Simulation summary

At the PBE0-D3(BJ) level, gaseous IrI (remark: spin-orbit coupling is treated only roughly) shows an Ir-I bond distance, center to ligand of 2.448 Å, an intrinsic atomic orbital (IAO) charge of the central Ir atom of 0.16 e and a Bader partial charge on the Ir centre of 0.11 e.
At the ωB97X-D3(BJ) level, the gas-phase ligand exchange IrF6 + AlI3 → IrF5I + AlFI2 shows a newly formed Ir–I bond distance in product 1 of 2.56 Å, a Mayer bond order of the first product's new iridium–iodine bond of 0.92, a q_Ir (Hirshfeld, product 1) of 0.63 e, a length of the newly formed Al–F bond in the second product of 1.64 Å, a Mayer bond order (MBO) of the newly formed Al–F bond in the second product of 1.14 and a Hirshfeld charge on Al in the second product of 0.50 e.